DFT results

Crystal; Symmetry; System; Method; Remark; Result
NaAg2; Fd-3m; -; r²SCAN; without LO-TO splitting; top optical phonon 214 cm⁻¹
Co2NiPt2CuAl6; Pmm2; -; r²SCAN; doubtful: it includes the strain energy of another functional's geometry; energy of formation -0.67 eV per atom
AlB2-type TaB2; P6/mmm; +1.5% biaxial strain in the (0001) plane, other dimensions held; GGA-PBEsol; without LO-TO splitting; top optical phonon 758 cm⁻¹
LaTaO2Te2; R-3m; -; GGA-PBEsol; -; "density 8.555 g/cm³; mean distance to the nearest neighbour 2.576 Å; lattice constant a 3.544 Å; lattice constant c 32.50 Å; mean distance from the Te site to its 7 nearest neighbours 3.154 Å"